compound & symmetry & case & functional & result \\
\hline
Pb$_2$CdS$_3$ & Cmcm, No. 63 & - & DFT-HSE06 & formation enthalpy -0.6 eV atom⁻¹ \\
WNbCSn & P-3m1, No. 164 & - & PET-MAD-S 1.6 (machine-learned potential) & isotropic shear modulus μ (Hill approximation) 78.28 GPa; VRH Young's modulus 202.2 GPa; elastic stiffness c11 244.1 GPa; elastic stiffness c12 98.24 GPa; elastic stiffness c13 123.2 GPa; elastic stiffness c33 288.8 GPa \\
Y$_2$Hf$_2$GeSi & P4mm, No. 99 & in the unit cell of Y$_2$Ti$_2$GeSi & AM05 & density of electronic states g(E) within roughly 0.2 eV on either side of the Fermi level 0.842 states/eV per atom \\
ZrV$_3$In$_2$C$_2$ & P3m1, No. 156 & - & PET-MAD-S 1.6 (machine-learned potential) & elastic stiffness c44 91.28 GPa; VRH Poisson's ratio 0.227; polycrystalline longitudinal sound velocity 5.868 km s⁻¹; shear sound speed (polycrystalline) 3.489 km s⁻¹; elastic-constant Debye temperature T$_D$ 471.7 K \\
Rb$_2$NaInCl$_4$ & P2/m, No. 10 & in the unit cell of Rb$_2$NaInBr$_4$ & N12-SX & calculated smallest direct gap 4.344 eV \\
Mg$_2$AlNbO$_6$ & Fm-3m, No. 225 & - & SevenNet-0 (machine-learned potential) & formation enthalpy -2.4 eV atom⁻¹ \\
TiW$_2$Nb$_3$C$_3$ & R3, No. 146 & - & DFT-HSE06 & formation enthalpy -0.5 eV atom⁻¹ \\
KCdSbBr$_3$Cl$_3$ & P1, No. 1 & - & DFT-r2SCAN & static k value 12 \\